{"compound": "wurtzite GaN co-doped with Ca (4.17% of cation sites) and Sn (4.17% of cation sites)", "system": "fully relaxed, single Ga₄₄Ca₂Sn₂N₄₈ SQS", "method": "DFT-PBEsol", "remark": "not checked against measurements", "static permittivity perpendicular to c (at fixed strain)": 10.49, "static permittivity along c (at fixed strain)": 11.69}
{"compound": "wurtzite GaN co-doped with Mg (16.7% of cation sites) and Ti (16.7% of cation sites)", "system": "(0001) film, +2% epitaxial strain, one Ga₃₂Mg₈Ti₈N₄₈ SQS supercell", "method": "DFT-PBEsol", "remark": "not checked against measurements", "static permittivity perpendicular to c (at fixed strain)": 12.12, "static permittivity along c (at fixed strain)": 14.29}
{"compound": "wurtzite Zn0.67Mg0.33O with Sr on 16.7% of the cation sites", "system": "stress-free, one quasi-random Zn24Mg16Sr8O48 cell", "method": "DFT-r2SCAN", "remark": "not checked against measurements", "static permittivity perpendicular to c (at fixed strain)": 8.16, "static permittivity along c (at fixed strain)": 9.04}
{"compound": "Ge-doped wurtzite Zn₀.₆₇Mg₀.₃₃O with Ge on 4.17% of cation sites and charge-compensating vacancies on 4.17% of cation sites", "system": "fully relaxed, single Zn₂₈Mg₁₆Ge₂O₄₈ SQS", "method": "DFT-HSE06", "remark": "not checked against measurements", "static permittivity perpendicular to c (at fixed strain)": 7.25, "static permittivity along c (at fixed strain)": 8.56}
{"compound": "wurtzite Zn0.67Mg0.33O with Sc on 8.33% of the cation sites and compensating vacancies on 4.17% of the cation sites", "system": "stress-free, one quasi-random Zn26Mg16Sc4O48 cell", "method": "DFT-PBEsol", "remark": "not checked against measurements", "static permittivity perpendicular to c (at fixed strain)": 7.99, "static permittivity along c (at fixed strain)": 12.34}